HfZrGe₂O₈ (space group I-4), substitutional Nb on the Ge site (site 1 of 2), on 1 of 4 sublattice sites by PBEsol (remark: doubtful: it includes the strain energy of another functional's geometry) → substitution energy -2.3 eV